With PET-OMat-S (machine-learned potential), we obtain for MnFeP (space group P4/nmm) a ΔEf of -0.50 eV atom⁻¹.

Calculations on ordered Ga0.5Al0.5Sb (space group P-4m2, tetragonal) with PBEsol yield a theoretical lowest direct band-gap energy E_dir of 0.320 eV.

With MACE-MPA-0 (machine-learned potential), we obtain for RhCuAl (space group P3m1) (remark: without LO-TO splitting) a highest optical phonon frequency at Γ of 318 cm⁻¹.

With rev-vdW-DF2, we obtain for ordered ZrSe0.5Te1.5 (space group P3m1, trigonal) (-0.5% (0001) biaxial strain) an out-of-plane strain ε⊥ for the (0001) orientation of 0.303 %.

With LDA, we obtain for GeSiCSn (space group R3m, rhombohedral) a volume per atom of 17.0 Å³ per atom.

Calculations on manganese metagermanate (space group R3c, rhombohedral) with PBEsol (remark: doubtful: the gap is so narrow that the bands may be crossed or inverted) yield a theoretical energy gap of 0.02 eV.

With PBE, we obtain for ordered CsAuI1.5Cl1.5 (space group Fmm2, orthorhombic) a ΔEf of -0.98 eV atom⁻¹.

Calculations on Pb3SnF10 (space group Pmmm, orthorhombic) with LDA yield an electron effective mass of 1.42 m_0.